First-principles data

DFT-HSE06 predicts that SnO₂ in Cmmm has a calculated minimum direct band gap of 0.76 eV, a density of 6.83 g/cm^3 and a formation energy with respect to competing phases of 244 meV per atom. In experiments on SnO2 (P42/mnm), the band gap is 3.5 eV (n-type electrode). In experiments on SnO2 (cassiterite, P42/mnm), the density is 7 g/cm³ (synthetic).
the RPA on the volume (on PBEsol's orbitals) predicts that Na₅LiSi₂O₇ in P1 has a RPA equilibrium volume of 12.24 A^3/atom.
DFT-r2SCAN predicts that TlReO₄ in I4₁/amd has a density of 6.59 g/cm^3 and a cohesive energy per atom of 5.08 eV per atom. As measured, TlReO4 (phase not stated) has a density of 6.89 g/cm³.
DFT-PBE predicts that Ga₂(HPO₃)₃ in Pm has a calculated minimum direct band gap of 4.53 eV.
r2SCAN+rVV10 predicts that Pd₃Se₅Cl in P-1 has an E_f of -0.38 eV per atom.
r2SCAN+U gives BaCaMn₂O₆ in P31c a density of 5.27 g/cm^3 and a formation energy with respect to competing phases of 71 meV per atom.
DFT-PBE gives Eu₂RuRhSi₂ in P-4m2 a calculated bandgap of 0.00 eV.
DFT-r2SCAN gives Yb₅Ag₃ in I4/mcm a calculated bandgap of 0.00 eV.
r2SCAN+rVV10 predicts that Rb₂NiF₆ in Fm-3m has a shear modulus G of 11 GPa and a Young's modulus of 30 GPa.
DFT-r2SCAN gives Zr8Ti in Pmmm an E_f of 0.02 eV per atom.
r2SCAN+U predicts that KBiV2O6 in I4mm has a magnetization M of 0.00 μB/atom.
r2SCAN+U+rVV10 predicts that Ni₂MnCl₆ in Pnnm has a maximal altermagnetic spin-splitting energy of 0.30 eV, a mean altermagnetic spin-splitting energy ⟨ΔE⟩ of 0.050 eV and an altermagnetic (AM) stabilisation energy ΔE = min(E_non-AM) − min(E_AM) of 13.5 meV per magnetic atom.
r2SCAN+rVV10 predicts that K₂LiAs₃Te₃O₁₈ in P3 has a magnetization M of 0.00 μB/atom.
DFT-HSE06 predicts that K₂C₂O₄ in Pbam has a calculated bandgap of 4.43 eV.
DFT-r2SCAN gives NbMn in Pm-3m a volume of 14.2 A^3/atom.
DD-r2SCANH with spin-orbit coupling predicts that Ag₆ZrF₁₄ in C2/m has an E_g^dir − E_g (DD-r2SCANH) of 0.08 eV.
r2SCANh predicts that Cu(OH)F in Pna2₁ has a r2SCANh band gap of 2.60 eV and a difference between the direct and fundamental band gaps (r2SCANh) of 0.22 eV.
DFT-r2SCAN gives ZrRh₂Zn in Fm-3m an E_f of -0.85 eV per atom.
DFT-r2SCAN predicts that KCuSe in P6₃/mmc has a calculated minimum direct band gap of 0.61 eV.
DFT-PBE gives FeHf₂O₅ in Cmcm a density of 7.45 g/cm^3, a formation energy with respect to competing phases of 121 meV per atom and a cohesive energy per atom of 6.92 eV per atom.
an independent-particle absorption spectrum (r2SCAN+rVV10, shifted to HSE06's gap) predicts that NaSn₃SbTe₅ in R3m (gap: HSE06, wavelength: 589, thickness: 500) has a calculated absorption onset relative to the band gap of 0.19 eV, a polarization-dependent absorption edge shift of 0.24 eV, a linear absorption coefficient at a wavelength of 589 nm of 92.71 per μm, a photovoltaic efficiency limit for an absorber thickness of 500 nm of 4.4 %, a real part of the complex refractive index at 589 nm of 5.44 and a 589 nm birefringence of 0.973.
DFT-HSE06 predicts that Ba₂(C₂O₄)F₂ in C2/m has a calculated bandgap of 5.23 eV.
DFT-PBE predicts that MgIn3 in P4/mmm has a density of 5.97 g/cm^3, a formation energy with respect to competing phases of 10 meV per atom, a cohesive energy per atom of 2.15 eV per atom and a density of states at the Fermi energy of 0.48 per eV per atom.
an optimally tuned hybrid predicts that NaLi2AlF6 in P42/n has a calculated bandgap of 14.07 eV.